Calculated properties

Task: estimate the GGA-PBE result for PbZrBa₂O₆ [Fm3̄m] (keeping the Ba₂ZrTiO₆ lattice).
Answer: average nearest-neighbor distance ⟨d_NN⟩ 2.215 Å and Pb-site bond length averaged over the 6 nearest neighbours 2.101 Å

Task: estimate the LDA result for Tl3Mg [P63/mmc] (+3% uniaxial strain along [11-20], other dimensions held).
Answer: average nearest-neighbor distance ⟨d_NN⟩ 3.279 Å, shortest center-to-vertex distance in the Mg coordination polyhedron 3.271 Å and longest Mg–X distance (X = first-shell neighbor) 3.401 Å